{"formula": "PdCu3Au4", "sg": "P4/mmm, no. 123", "xc": "DFT-r2SCAN", "ħω_p (intraband, unscreened) [eV]": 7.28, "smallest principal value of unscreened ħω_p [eV]": 7.20, "−ε′/ε″ (633 nm)": 0.99, "solar energy absorption of an opaque layer [%]": 26, "T_lum (film thickness 10 nm) [%]": 36, "width of the energy range where the principal components of Re ε differ in sign [eV]": 0.00}
{"formula": "ZnMoO4", "sg": "P2/c, no. 13", "xc": "DFT-r2SCAN", "Mo NQCC (absolute value) [MHz]": 5.38, "highest Mo NQR frequency [MHz]": 1.47}
{"formula": "La4SbAs2Te", "sg": "P2/m, no. 10", "xc": "r2SCAN+rVV10", "elastic modulus c44 [GPa]": 54.5, "elastic modulus c55 [GPa]": 54.8, "elastic modulus c66 [GPa]": 39.4, "elastic modulus c15 [GPa]": -21.4, "elastic modulus c25 [GPa]": 20.9, "elastic modulus c35 [GPa]": -0.5}
{"formula": "Sb(TeO3)Cl", "sg": "Pnma", "xc": "r2SCAN+rVV10", "bulk/shear modulus ratio": 2.57, "longitudinal elastic wave velocity (vl) [km s⁻¹]": 3.25, "shear sound velocity [km s⁻¹]": 1.65, "mean sound speed [km s⁻¹]": 1.84, "T_Debye [K]": 209, "lower limit of lattice thermal conductivity [W m⁻¹ K⁻¹]": 0.53}
{"formula": "ZrNi2Zn", "sg": "P6_3/mmc, no. 194", "xc": "DFT-r2SCAN", "plasma energy [eV]": 4.48, "root mean square (RMS) electron velocity on the Fermi surface [×10⁵ m/s]": 4.34, "resistivity–mean free path product (ρλ) [×10⁻¹⁶ Ω m²]": 11.3, "ωp,min [eV]": 4.41, "plasma frequency along the direction where it is highest [eV]": 4.52, "ρ0λ along the best axis [×10⁻¹⁶ Ω m²]": 11.1}
{"formula": "MgPt2Zn2", "sg": "P4/mbm", "xc": "DFT-r2SCAN", "closest Pt–Zn contact distance [Å]": 2.53, "distance between nearest magnesium atoms [Å]": 2.86}
{"formula": "Tl2CuF4", "sg": "I4/mmm", "xc": "DFT-r2SCAN", "effective hole mass parallel to the ab plane [m_e]": 1.2}
{"formula": "ScZr2Ag6", "sg": "R-3m", "xc": "DFT-r2SCAN", "electronic density of states at the Fermi level N(EF) [per eV per atom]": 0.79}
{"formula": "NaCuSnS3", "sg": "P2_1/m, no. 11", "xc": "DFT-r2SCAN", "Bader volume averaged over Na sites [Å3]": 9.8, "Bader volume averaged over Cu sites [Å3]": 13.3, "Bader volume averaged over Sn sites [Å3]": 15.1, "Bader volume averaged over S sites [Å3]": 30.2}
{"formula": "Sc6CuSn2", "sg": "P-62m, no. 189", "xc": "DFT-r2SCAN", "D(EF) with spin-orbit interaction [per eV per atom]": 0.64}
{"formula": "Rb2CdBr4", "sg": "P21/m", "xc": "r2SCAN+rVV10 shifted to the HSE06 gap", "refractive index at 589 nm for light polarized along b": 1.74, "refractive index at 589 nm normal to the bc plane": 1.75, "RI at 589 nm (along c)": 1.76}
{"formula": "K2Zn5P4", "sg": "Cmcm, no. 63", "xc": "DFT-r2SCAN", "CBM effective mass [m_e]": 0.25}
{"formula": "CaLaCu2", "sg": "P63/mmc", "xc": "DFT-r2SCAN", "Bader volume averaged over Ca sites [Å3]": 15.8, "Bader volume averaged over La sites [Å3]": 26.1, "Bader volume averaged over Cu sites [Å3]": 26.0}
{"formula": "Cu2NiSbS4", "sg": "I-42m, no. 121", "xc": "DFT-r2SCAN", "Bader volume averaged over Cu sites [Å3]": 13.6, "Bader volume averaged over Ni sites [Å3]": 12.8, "Bader volume averaged over Sb sites [Å3]": 21.4, "Bader volume averaged over S sites [Å3]": 23.1}
{"formula": "La2CuInSe5", "sg": "Pnma, no. 62", "xc": "DFT-r2SCAN", "elastic modulus c44 [GPa]": 30.7, "elastic modulus c55 [GPa]": 25.1, "elastic modulus c66 [GPa]": 34.3}
{"formula": "Ti6CO2", "sg": "Pnnm, no. 58", "xc": "DFT-r2SCAN", "enthalpy of formation [eV/atom]": -1.56}